DFT results

Within DFT (r2SCAN), the tetragonal (P42/nmc) phase of ZrO2 doped with Gd on 6.25% of cation sites, with 1.56% of the O sites vacant for charge compensation (Zr30Gd2O63 SQS supercell, one configuration, matched to the polar phase's (001) plane at +2% biaxial strain, own lowest-energy orientation) (remark: the same calculation in r2SCAN+rVV10 missed its lab check; the tetragonal cell is distorted, and is tetragonal only on average; functionals disagree widely) is found to have an orientationally averaged static dielectric constant, clamped cell of 32.3, an ε_⊥ at constant strain (4-fold axis in-plane) of 32.6, an ε_min^S (static, smallest principal value) of 18.6, an intermediate principal component of the static permittivity tensor (clamped) of 31.6 and a largest principal static ε_r at constant strain of 46.7.

Within DFT-LDA, P21/c monoclinic HfO2 with cation-site Ta (6.25%) and anion-site N (3.12%) (no applied stress, one SQS realization with cell contents Hf30Ta2O62N2) is found to have an orientationally averaged static dielectric constant, clamped cell of 18.1, an ε_min^S (static, smallest principal value) of 14.6, an intermediate principal component of the static permittivity tensor (clamped) of 19.2 and a largest principal static ε_r at constant strain of 20.6.

Within DFT (r2SCAN), Mg-doped m-Hf0.5Zr0.5O2 (P21/c), 3.12 cat% Mg, with 1.56% compensating O vacancies (Zr16Hf15MgO63 SQS supercell, one configuration, matched to the polar phase's (001) plane at +1% biaxial strain, own lowest-energy orientation) (remark: not checked against measurements) is found to have an orientationally averaged static dielectric constant, clamped cell of 19.4, an ε_⊥ at constant strain (long axis ∥ film normal, twofold axis in the film plane) of 16.3, a mean high-frequency relative permittivity of 4.66, an ε_min^S (static, smallest principal value) of 16.0, an intermediate principal component of the static permittivity tensor (clamped) of 21.0 and a largest principal static ε_r at constant strain of 21.2.

Within DFT (PBEsol), rutile TiO2 with 2 Y for Ti and 1 O vacancy in 24 formula units (lowest arrangement found, stress-free, space group P1, the ideal rutile cell's axes a ≤ b, single domain at 0 K and fixed strain) (remark: the same calculation in r2SCAN+rVV10 missed its lab check; the rutile cell can't hold a distortion that may lower it; a very soft mode makes the permittivity uncertain along one axis; the cell is polar, so this may be a frozen ferroelectric's response; undoped rutile TiO2 comes out much too soft) is found to have a mean static relative permittivity of 178, a static dielectric tensor component ε_aa of 70.7, an ε_b(0) of 75.2 and a static permittivity ε_c of 388.

Within DFT-LDA, polar orthorhombic (Pca21) ZrO2 with Ti on 6.25% of the cation sites ((001) film at -3% biaxial strain, one quasi-random Zr30Ti2O64 cell) (remark: not checked against measurements) is found to have an orientationally averaged static dielectric constant, clamped cell of 24.0, an ε_⊥ (static, normal to the film plane, fixed strain) of 26.1, a mean high-frequency relative permittivity of 5.66, a static k value along the long a-axis at fixed strain of 20.7, a static relative permittivity ε_r along the b axis at constant strain of 25.3 and a static relative permittivity ε_r along the polar c-axis at constant strain of 26.1.

Within r²SCAN+rVV10, monoclinic (P21/c) ZrO2 with Ti on 12.5% of the cation sites (stress-free, one quasi-random Zr28Ti4O64 cell) is found to have an orientationally averaged static dielectric constant, clamped cell of 22.4, an ε_min^S (static, smallest principal value) of 17.2, an intermediate principal component of the static permittivity tensor (clamped) of 24.0 and a largest principal static ε_r at constant strain of 25.9.

the tetragonal (P42/nmc) phase of Hf0.5Zr0.5O2 doped with Co on 3.12% of cation sites, with 1.56% of the O sites vacant for charge compensation (no applied stress, one SQS realization with cell contents Zr16Hf15CoO63) was studied in r²SCAN+rVV10 (remark: this method missed its lab check; the cell is held, and may deform if free), where its orientationally averaged static dielectric constant, clamped cell equals 61.4, its ε_min^S (static, smallest principal value) equals 18.9, its intermediate principal component of the static permittivity tensor (clamped) equals 77.7 and its largest principal static ε_r at constant strain equals 87.6.

rock-salt MgO with 2 Be for Mg in 16 formula units (one quasi-random cell, (001) film clamped to the lattice of NbN, space group P1, pseudocubic axes a ≤ b, single domain at 0 K and fixed strain) was studied in r²SCAN+rVV10 with PBEsol's Born charges and ε∞ (remark: this method missed its lab check; r2SCAN+rVV10 misses the rise in permittivity seen in real (Be,Mg)O films), where its mean static relative permittivity equals 14.9, its static out-of-plane permittivity equals 7.28, its static dielectric tensor component ε_aa equals 18.6, its ε_b(0) equals 18.8 and its static permittivity ε_c equals 7.28.

ZrO2 in the tetragonal P42/nmc phase with 6.25% silicon substitution on the cation sublattice (Zr30Si2O64 SQS supercell, one configuration, matched to the polar phase's (111) plane at +1% biaxial strain, own lowest-energy orientation) was studied in r²SCAN+rVV10 (remark: this method missed its lab check; the tetragonal cell is distorted, and is tetragonal only on average), where its orientationally averaged static dielectric constant, clamped cell equals 33.8, its static permittivity normal to the film at fixed strain, with its fourfold axis at about 55° to the film's normal equals 30.5, its ε_min^S (static, smallest principal value) equals 21.4, its intermediate principal component of the static permittivity tensor (clamped) equals 37.0 and its largest principal static ε_r at constant strain equals 43.2.

Within DFT (PBEsol), the polar Pca2₁ phase of Hf0.5Zr0.5O2 with 12.5 cat.% Sc and compensating vacancies on 3.12% of O sites (no applied stress, one SQS realization with cell contents Hf14Zr14Sc4O62) is found to have an orientationally averaged static dielectric constant, clamped cell of 29.1, a static k value along the long a-axis at fixed strain of 21.5, a static relative permittivity ε_r along the b axis at constant strain of 26.7 and a static relative permittivity ε_r along the polar c-axis at constant strain of 39.2.

tetragonal (P42/nmc) Hf0.5Zr0.5O2 with La on 12.5% of the cation sites and compensating vacancies on 3.12% of the O sites (clamped to the polar phase's (111) plane at -2% biaxial strain, in its own lowest orientation, one quasi-random Hf14Zr14La4O62 cell) was studied in DFT (r2SCAN) (remark: the same calculation in r2SCAN+rVV10 missed its lab check; the tetragonal cell is distorted, and is tetragonal only on average), where its orientationally averaged static dielectric constant, clamped cell equals 31.8, its static permittivity normal to the film at fixed strain, with its fourfold axis at about 55° to the film's normal equals 38.1, its ε_min^S (static, smallest principal value) equals 25.6, its intermediate principal component of the static permittivity tensor (clamped) equals 28.9 and its largest principal static ε_r at constant strain equals 40.8.

Ce-doped monoclinic ZrO2 (P21/c) with 6.25% of cation sites substituted (Zr30Ce2O64 SQS supercell, one configuration, matched to the polar phase's (111) plane at +1% biaxial strain, own lowest-energy orientation) was studied in DFT-LDA (remark: not checked against measurements), where its orientationally averaged static dielectric constant, clamped cell equals 21.9, its static ε_zz at fixed strain, z along the film normal, the long axis at about 55° and the twofold axis at about 55° to z, and z within the obtuse angle equals 22.9, its mean high-frequency relative permittivity equals 5.66, its ε_min^S (static, smallest principal value) equals 19.9, its intermediate principal component of the static permittivity tensor (clamped) equals 22.1 and its largest principal static ε_r at constant strain equals 23.8.

Within r²SCAN+rVV10, P42/nmc-phase ZrO2 with 12.5% Ge on the cation sublattice, dopants filling neighbouring cation planes one by one, the planes normal to the b axis of the polar phase (Zr28Ge4O64 supercell, zero stress) (remark: this method missed its lab check) is found to have an orientationally averaged static dielectric constant, clamped cell of 29.9, an ε_min^S (static, smallest principal value) of 21.7, an intermediate principal component of the static permittivity tensor (clamped) of 33.0 and a largest principal static ε_r at constant strain of 34.9.

Within DFT (r2SCAN), tetragonal (P42/nmc) Hf0.5Zr0.5O2 with Si on 3.12% of the cation sites and uncompensated vacancies on 1.56% of the O sites (stress-free, one quasi-random Zr16Hf15SiO63 cell) (remark: the same calculation in r2SCAN+rVV10 missed its lab check; functionals disagree widely) is found to have an orientationally averaged static dielectric constant, clamped cell of 72.9, an ε_min^S (static, smallest principal value) of 20.0, an intermediate principal component of the static permittivity tensor (clamped) of 77.7 and a largest principal static ε_r at constant strain of 121.0.

Within DFT (PBEsol), (In + Ta)-doped rutile TiO2 (8-f.u. cell, Ti sites substituted with 1 In and 1 Ta) (minimum-energy configuration among those tried, relaxed to σ = 0, SG P1, ideal rutile axes a ≤ b, one domain, 0 K, constant strain) (remark: the same calculation in r2SCAN+rVV10 missed its lab check; functionals give different space groups; the cell is polar, so this may be a frozen ferroelectric's response; undoped rutile TiO2 comes out much too soft) is found to have a mean static relative permittivity of 163, a static dielectric tensor component ε_aa of 170, an ε_b(0) of 192 and a static permittivity ε_c of 127.

an anatase cell of 16 TiO2 units in which strontium replaces 1 of the titanium atoms and fluorine replaces 2 of the oxygen atoms (most stable ordering identified (P-4m2), optimized at zero stress, undistorted anatase axes labeled so that a ≤ b, single-domain state at 0 K and fixed strain) was studied in DFT (PBEsol) (remark: the same calculation in r2SCAN+rVV10 missed its lab check), where its mean static relative permittivity equals 43.6, its static dielectric tensor component ε_aa equals 52.0, its ε_b(0) equals 52.0 and its static permittivity ε_c equals 26.8.

Within DFT-LDA, Pca2₁ HfO2 with 6.25% Ce on the cation sites ((111) thin film under +1% biaxial strain, one quasirandom Hf30Ce2O64 supercell) (remark: not checked against measurements) is found to have an orientationally averaged static dielectric constant, clamped cell of 23.3, an ε_⊥ (static, normal to the film plane, fixed strain) of 22.6, a mean high-frequency relative permittivity of 5.33, a static k value along the long a-axis at fixed strain of 20.6, a static relative permittivity ε_r along the b axis at constant strain of 25.7 and a static relative permittivity ε_r along the polar c-axis at constant strain of 23.5.

Within DFT (PBEsol), HfO2 in the tetragonal P42/nmc phase with 25% zirconium substitution on the cation sublattice (no applied stress, one SQS realization with cell contents Hf24Zr8O64) (remark: the same calculation in r2SCAN+rVV10 missed its lab check; functionals disagree widely) is found to have an orientationally averaged static dielectric constant, clamped cell of 72.9, an ε_min^S (static, smallest principal value) of 18.4, an intermediate principal component of the static permittivity tensor (clamped) of 97.5 and a largest principal static ε_r at constant strain of 102.7.

Within r²SCAN+rVV10 with PBEsol's Born charges and ε∞, the 8-formula-unit SrTiO3 perovskite supercell with 2 Zr substituted for Ti (one quasi-random cell, stress-free, space group Cc, pseudocubic axes a ≤ b ≤ c, single domain at 0 K and fixed strain) (remark: this method missed its lab check; a very soft mode makes the permittivity uncertain along one axis; functionals disagree over twofold along one direction; the cell is polar, so this may be a frozen ferroelectric's response; omits the quantum motion that keeps real SrTiO3 non-polar) is found to have a mean static relative permittivity of 150, a static dielectric tensor component ε_aa of 200, an ε_b(0) of 200 and a static permittivity ε_c of 50.1.

Within DFT (r2SCAN), Zn-doped m-Hf0.5Zr0.5O2 (P21/c), 6.25 cat% Zn, with 3.12% compensating O vacancies (no applied stress, one SQS realization with cell contents Hf15Zr15Zn2O62) is found to have an orientationally averaged static dielectric constant, clamped cell of 18.4, an ε_min^S (static, smallest principal value) of 15.6, an intermediate principal component of the static permittivity tensor (clamped) of 19.2 and a largest principal static ε_r at constant strain of 20.3.

perovskite BaTiO3 with 1 Y for Ti and 1 F for O in 8 formula units (lowest arrangement found, stress-free, space group P1, pseudocubic axes a ≤ b ≤ c, single domain at 0 K and fixed strain) was studied in DFT (PBEsol) (remark: the same calculation in r2SCAN+rVV10 missed its lab check; the cell is polar, so this may be a frozen ferroelectric's response), where its mean static relative permittivity equals 34.3, its static dielectric tensor component ε_aa equals 36.6, its ε_b(0) equals 31.8 and its static permittivity ε_c equals 34.6.

the polar Pca2₁ phase of Hf0.5Zr0.5O2 with 6.25 cat.% Mn and compensating vacancies on 3.12% of O sites (no applied stress, one SQS realization with cell contents Hf15Zr15Mn2O62) was studied in hybrid DFT (HSE06), where its orientationally averaged static dielectric constant, clamped cell equals 22.4, its static k value along the long a-axis at fixed strain equals 19.5, its static relative permittivity ε_r along the b axis at constant strain equals 23.1 and its static relative permittivity ε_r along the polar c-axis at constant strain equals 24.5.

Within r²SCAN+rVV10, La-doped m-ZrO2 (P21/c), 12.5 cat% La, with 3.12% compensating O vacancies (Zr28La4O62 SQS supercell, one configuration, matched to the polar phase's (111) plane at +2% biaxial strain, own lowest-energy orientation) (remark: not checked against measurements) is found to have an orientationally averaged static dielectric constant, clamped cell of 22.7, a static ε_zz at fixed strain, z along the film normal, the long axis at about 55° and the twofold axis at about 55° to z, and z within the obtuse angle of 22.8, a mean high-frequency relative permittivity of 4.90, an ε_min^S (static, smallest principal value) of 20.5, an intermediate principal component of the static permittivity tensor (clamped) of 22.7 and a largest principal static ε_r at constant strain of 24.8.

strontium-doped tetragonal HfO2 (P42/nmc) with a dopant cation fraction of 6.25%, compensating oxygen vacancies at a site fraction of 3.12% and the dopants filling neighboring cation planes one by one along the polar phase's c direction (Hf30Sr2O62 supercell, zero stress) was studied in DFT (r2SCAN) (remark: the same calculation in r2SCAN+rVV10 missed its lab check; the tetragonal cell is distorted, and is tetragonal only on average), where its orientationally averaged static dielectric constant, clamped cell equals 30.2, its ε_min^S (static, smallest principal value) equals 25.4, its intermediate principal component of the static permittivity tensor (clamped) equals 28.8 and its largest principal static ε_r at constant strain equals 36.4.

Within DFT (PBEsol), tetragonal (P42/nmc) ZrO2 with Ga on 12.5% of the cation sites and Ta on 12.5% of the cation sites (stress-free, one quasi-random Zr24Ga4Ta4O64 cell) (remark: the same calculation in r2SCAN+rVV10 missed its lab check; the tetragonal cell is distorted, and is tetragonal only on average) is found to have an orientationally averaged static dielectric constant, clamped cell of 40.3, an ε_min^S (static, smallest principal value) of 19.4, an intermediate principal component of the static permittivity tensor (clamped) of 44.9 and a largest principal static ε_r at constant strain of 56.7.

Within DFT (r2SCAN), the tetragonal (P42/nmc) phase of ZrO2 doped with Ca on 3.12% of cation sites, with 1.56% of the O sites vacant for charge compensation (Zr31CaO63 SQS supercell, one configuration, matched to the polar phase's (001) plane at -3% biaxial strain, own lowest-energy orientation) (remark: the same calculation in r2SCAN+rVV10 missed its lab check) is found to have an orientationally averaged static dielectric constant, clamped cell of 41.5, a mechanically clamped static dielectric constant in the film's thickness direction, with the fourfold axis in that direction of 18.9, an ε_min^S (static, smallest principal value) of 18.9, an intermediate principal component of the static permittivity tensor (clamped) of 46.4 and a largest principal static ε_r at constant strain of 59.1.

Within r²SCAN+rVV10, the polar Pca2₁ phase of Hf0.5Zr0.5O2 with 6.25 cat.% Sc and compensating vacancies on 1.56% of O sites ((111) thin film under +2% biaxial strain, one quasirandom Hf15Zr15Sc2O63 supercell) (remark: not checked against measurements) is found to have an orientationally averaged static dielectric constant, clamped cell of 25.7, an ε_⊥ (static, normal to the film plane, fixed strain) of 24.1, a mean high-frequency relative permittivity of 4.84, a static k value along the long a-axis at fixed strain of 21.1, a static relative permittivity ε_r along the b axis at constant strain of 26.9 and a static relative permittivity ε_r along the polar c-axis at constant strain of 29.1.

Within DFT (PBEsol), tetragonal-phase HfO2 with space group P42/nmc (epitaxially strained to the (001) plane of the polar phase at -3% biaxial strain, in its own lowest-energy orientation) (remark: the same calculation in r2SCAN+rVV10 missed its lab check) is found to have an orientationally averaged static dielectric constant, clamped cell of 55.1, a mechanically clamped static dielectric constant in the film's thickness direction, with the fourfold axis in that direction of 17.5, an ε_min^S (static, smallest principal value) of 17.5, an intermediate principal component of the static permittivity tensor (clamped) of 62.3 and a largest principal static ε_r at constant strain of 85.7.

In-doped m-HfO2 (P21/c), 18.8 cat% In, with 4.69% compensating O vacancies (no applied stress, one SQS realization with cell contents Hf26In6O61) was studied in hybrid DFT (HSE06), where its orientationally averaged static dielectric constant, clamped cell equals 15.9, its ε_min^S (static, smallest principal value) equals 13.7, its intermediate principal component of the static permittivity tensor (clamped) equals 16.5 and its largest principal static ε_r at constant strain equals 17.5.

the tetragonal (P42/nmc) phase of ZrO2 doped with Ba on 3.12% of cation sites, with 1.56% of the O sites vacant for charge compensation (Zr31BaO63 SQS supercell, one configuration, matched to the polar phase's (111) plane at +1% biaxial strain, own lowest-energy orientation) was studied in DFT-LDA (remark: the same calculation in r2SCAN+rVV10 missed its lab check; the tetragonal cell is distorted, and is tetragonal only on average), where its orientationally averaged static dielectric constant, clamped cell equals 31.3, its static permittivity normal to the film at fixed strain, with its fourfold axis at about 55° to the film's normal equals 29.7, its ε_min^S (static, smallest principal value) equals 23.9, its intermediate principal component of the static permittivity tensor (clamped) equals 32.9 and its largest principal static ε_r at constant strain equals 37.2.

HfO2 in the polar orthorhombic Pca2_1 structure with La replacing 6.25% and Y replacing 6.25% of the cations, charge-balanced by vacancies on 3.12% of the O sites (no applied stress, one SQS realization with cell contents Hf28La2Y2O62) was studied in DFT (PBEsol), where its orientationally averaged static dielectric constant, clamped cell equals 24.9, its static k value along the long a-axis at fixed strain equals 21.0, its static relative permittivity ε_r along the b axis at constant strain equals 25.1 and its static relative permittivity ε_r along the polar c-axis at constant strain equals 28.5.

TiO2 (rutile, 8 f.u.) with Mg-for-Ti substitution (×1) and interstitial Mg (×1) (minimum-energy configuration among those tried, relaxed to σ = 0, SG P1, ideal rutile axes a ≤ b, one domain, 0 K, constant strain) was studied in DFT-LDA (remark: the same calculation in r2SCAN+rVV10 missed its lab check; undoped rutile TiO2 comes out much too soft), where its mean static relative permittivity equals 35.2, its static dielectric tensor component ε_aa equals 26.5, its ε_b(0) equals 27.1 and its static permittivity ε_c equals 51.9.